HSE06 on r2SCAN geometries run on amorphous form of InGaZnO₄, O atom (bonded to 2 In, 1 Ga and 1 Zn; 2.98 Å from the defect) at an O vacancy holding one H (charge +1; as H on metal; the missing O was bonded to 2 Ga and 1 Zn; nearest metals Ga at 1.8 Å, Zn at 1.8 Å, Ga at 2.9 Å, Zn at 3.8 Å and Ga at 3.9 Å) (remark: such values missed their lab check; a learned potential made the glass) finished: ¹⁷O NMR quadrupolar coupling parameter C_Q = 3.45 MHz
scalar-relativistic r2SCAN run on Os–Au pair (neutral atoms, isolated), lowest state identified, spin-unrestricted SCF finished: excess of α over β electrons at an interatomic distance of 0.45 Å = 1, excess of α over β electrons at an interatomic distance of 0.5 Å = 1, excess of α over β electrons at an interatomic distance of 0.6 Å = 1, excess of α over β electrons at an interatomic distance of 0.7 Å = 3, excess of α over β electrons at an interatomic distance of 0.8 Å = 3, excess of α over β electrons at an interatomic distance of 0.9 Å = 3
r2SCAN+rVV10 run on initially pristine α-quartz SiO₂(0001) siloxane surface in which 1.4 oxygen atoms per nm² have each been exchanged for 2 F, reaction O(surface) + F2(g) → 2 F(surface) + 1/2 O2(g), periodic surface cell, 1.44 nm² in area (remark: not checked against measurements) finished: cumulative average reaction energy up to this coverage, starting from zero = -4.89 eV
r2SCAN run on amorphous In-Ga-Zn oxide (In:Ga:Zn = 1:3:6), O atom (neighbours Ga at 1.90 Å (which has 5 O), Zn at 1.91 Å (4 O), Zn at 2.01 Å (5 O), Zn at 2.22 Å (4 O)), defect-free, quenched sample 4 (remark: not checked against measurements; a learned potential made the glass) finished: initial-state O 1s core-level binding energy shift relative to the O average in the defect-free film = 0.15 eV